DFT results

compound & system & functional & remark & result \\
\hline
(2×1)-reconstructed Si(100) surface with each dimer capped by one NH$_2$ and one H and all NH$_2$ on the same side of the row & band of the wag of NH2 bonded to Si (mixed with the Si-N stretch of NH2 bonded to Si; 3 modes per cell) at the reacting site before the step N-H* + SiMe3(NMe2) → N-SiMe3* + HNMe2, slab model with a cell area of 1.2 nm² & rev-vdW-DF2 & less sure, as it couples to atoms that were held & ω$_{harm}$ (intensity-weighted mean) 518 cm^-1 \\
amorphous SiO$_2$ surface carrying 4.1 × 10¹⁴ OH/cm² & band of the O-H stretch of hydrogen-bonded OH bonded to Si (one mode per cell) at the reacting site after the step O-H* + HfCl4 → O-HfCl3* + HCl, slab model with a cell area of 1.5 nm² & GGA-PBEsol & such values missed their lab check in r2SCAN+rVV10; one small patch, and a learned potential made the glass; the product may have lower forms & harmonic wavenumber 3317 cm^-1 \\